Computed values

An O atom (bonded to 3 In; 2.83 Å from the defect) at an O vacancy (charge +2; the missing O was bonded to 3 In and 1 Ga; nearest metals In at 2.2 Å, In at 2.3 Å, Ga at 2.3 Å, In at 2.7 Å and In at 3.4 Å) in InGaZnO4 quenched into the amorphous state at 270 K ps⁻¹ was studied in HSE06 on r2SCAN geometries (remark: such values missed their lab check; a learned potential made the glass; the structure isn't a minimum in HSE06), where its ¹⁷O NMR quadrupolar coupling parameter C_Q equals 4.04 MHz.